DFT results

compound  case  functional  remark  net s spin on the atom (in its PAW sphere) [electrons]  net p spin on the atom (in its PAW sphere) [electrons]  net d spin on the atom (in its PAW sphere) [electrons]
amorphous InGaZnO4 (cooled at 3 K/ps)  Zn atom (neighbours O at 1.95, 2.03, 2.04, 2.09 and 2.30 Å; nearest metal Zn at 2.76 Å; 5.06 Å from the defect) at an O vacancy holding one H (charge 0; as H on metal; the missing O was bonded to 1 In, 1 Ga and 1 Zn; nearest metals Ga at 2.0 Å, In at 2.0 Å, Zn at 2.1 Å, Zn at 2.8 Å and Ga at 3.0 Å)  HSE06 on r²SCAN geometries  a learned potential made the glass; it may ionize in a larger cell; this form is never the stable one in HSE06  0.006  0.004  0.001
amorphous In-Ga-Zn oxide (In:Ga:Zn = 1:3:2)  In atom (neighbours O at 2.10, 2.10, 2.10, 2.15 and 2.27 Å; nearest metal Ga at 2.98 Å; 4.73 Å from the defect) at an O vacancy (charge +1; the missing O was bonded to 1 In and 2 Ga; nearest metals In at 2.1 Å, Ga at 2.1 Å, Ga at 2.8 Å, Ga at 3.2 Å and Ga at 3.3 Å)  r2SCAN  a learned potential made the glass; it may ionize in a larger cell; this form is never the stable one in HSE06  0.009  0.003  0.001